| formula | symmetry | system | theory | remark | EA [eV] | measured |
|---|---|---|---|---|---|---|
| PbTe2 (001) surface | Pnnm | 11.8 Å film | HISS+SOC | - | 4.39 | - |
| CsRbZn2P2 (11-20) surface | P-3m1 | 8.1 Å film | HSE | - | 1.70 | - |
| K2HgTe2 (010) surface | C2/m | 3.5 Å film | SG4 | - | 2.49 | - |
| Cs2SnCl3Br | I4mm | (100) surface, 5.5 Å film | PBEsol+D3 | - | 1.92 | - |
| γ-PdCl2 | - | 2D form, 2 layers | rev-vdW-DF2 | - | 5.87 | - |
| alpha-cristobalite GeO2 (101) surface | - | 4.1 Å film | HISS | - | 3.77 | - |
| AcOBr (100) surface | P4/nmm | 8.5 Å film | r²SCAN | - | 1.28 | - |
| ScTeI | Pmmn | 2D form, 3 layers | HSE06+D3 | - | 4.12 | - |
| Hf3PtS8 | - | 2D form | HISS | - | 4.87 | - |
| La2SnO5 | Pbam | (010) surface, 9.7 Å film | HISS | - | 1.34 | - |
| inverse perovskite Ba3GeO (100) surface | Pnma | 3.8 Å film | r2SCAN+rVV10 | - | 2.14 | - |
| ordered In0.5Ga0.5Se | C2/m | 2D form, 2 layers | r2SCAN+D3(BJ) | - | 4.14 | - |
| K2CaBr4 (100) surface | C2/m | 12.2 Å film | N12-SX | - | 1.46 | - |
| Nb3TeI7 | P3m1 | 2D form, 1 layer | LDA | doubtful | 4.38 | - |
| stishovite (SiO2) | P42/mnm | (100)-oriented surface, 10.5 Å film | HSE06@PBE | - | 3.21 | SiO2 (amorphous): electron affinity = 0.9 eV (300 K, approximate) |
| SnAu2F8 | - | 2D form | GGA-PBEsol | - | 7.11 | - |
| BaMgO2 (001) surface | Pnma | 18.0 Å film | HISS+SOC | - | 1.34 | - |
| Sn3ZnO4 | Amm2 | 2D form, 2 layers | HSE06+D3 | doubtful | 2.54 | - |
| CdHg2SeTe2 | Imm2 | (100) surface, 9.0 Å film | GGA-PBEsol | - | 4.44 | - |
| Mo2S3Te | P2/m | sheet, 1 layer | r2SCAN+D3(BJ) | doubtful | 4.70 | - |
| Rb2NiS2 | - | (010) slab, about 11 Å thick (on the ordered crystal's own axes), with O for the outermost S | GGA-PBEsol | - | 2.22 | - |
| SrBiO2Br (010) surface | P21/m | 6.4 Å film | HSE | doubtful: the cell's symmetry or starting geometry may have kept it from a lower structure | 1.61 | - |
| scrutinyite (PbO2) | - | (010)-oriented surface, 5.9 Å film | HSE12s | - | 7.15 | - |
| LaCN2F (100) surface | Cmcm | 5.8 Å film | r2SCAN+SOC | - | 1.60 | - |